First-principles data

DFT (r2SCAN) predicts that TlCu3Se2 (R3m) has a net spin moment of 0.0 μ_B/atom.